DFT results

| Compound | Space group | System | Functional | Remark | Electron work function [eV] |
|---|---|---|---|---|---|
| tetragonal Sr3YZn4(110) | #123 | 5.3 Å thick film | HSE06 | - | 2.78 |
| Mg3Pt7 | - | (100) thin film, t_film ≈ 14 Å, surface ∥ parent {110}_cubic, outermost Mg → In | r²SCAN | - | 4.51 |
| AgCu2Sn4 | - | (10-11) thin film, ~7 Å thick, indexed on the ordered crystal's axes, outermost Sn replaced by Al | HSE06 | - | 4.14 |
| L12 Ag3In(111) | - | 4.8 Å thick film | GGA-PBEsol | - | 4.44 |
| Fe3CoNi | - | (11-20) thin film, t ≈ 7 Å, outermost Fe atoms replaced with Ru | r²SCAN | doubtful | 4.30 |
| tetragonal Mg2IrSi2(100) | #127 | 9.3 Å thick film | MS1 | - | 3.98 |
| trigonal W2Al(11-20) | #164 | 6.6 Å thick film | GGA-PBEsol | - | 4.89 |
| Zn7Al | I4/mmm | (100) surface, 7.7 Å film | HSE06 | - | 4.35 |
| hexagonal Zr3Pt2PdZn3(10-10) | #189 | 6.2 Å thick film | GGA-PBEsol | - | 3.88 |
| tetragonal RuRh2Pt(100) | #119 | 9.5 Å thick film | vdW-DF-cx | - | 5.37 |
| orthorhombic Sr2Au(001) | #58 | 11.2 Å thick film | HSE06 | - | 2.70 |
| Zr3Ga7 | C2/m | (110) surface, 7.7 Å film | WC | - | 3.86 |
| Ag9Cu | P4/mmm | (110) surface, 4.1 Å film | GGA-PBEsol | - | 4.61 |
| Y8RuCu2 | C2/m | (110) surface, 9.6 Å film | GGA-PBEsol | - | 3.03 |
| tetragonal YTi2Ru3(110) | #123 | 8.8 Å thick film | BLYP | - | 3.12 |
| tetragonal VWGe4(101) | #123 | 9.1 Å thick film | rev-vdW-DF2 | - | 4.93 |